AlSb (F-43m), interstitial H, charge -1 by DFT-PBEsol -> on-site spring constant k_min of hydrogen in the most compliant direction 1.6 eV/Å², middle eigenvalue of the on-site force-constant matrix of H 3.3 eV/Å², H self-force constant along the stiffest principal axis 4.3 eV/Å²